{"formula": "isolated Bi adatom on Pt(111)", "xc": "r2SCAN+rVV10", "remark": "the program warned about an electronic state", "distance to the nearest Pt atom (at its lowest site) [Å]": 2.65, "height above the clean surface's outermost atom (at its lowest site) [Å]": 2.12, "Bader charge (at its lowest site) [e]": 0.79, "magnitude of its Hirshfeld spin moment (at its lowest site) [μB]": 0.00, "energy in the hcp hollow less that in the fcc hollow [eV]": 0.021}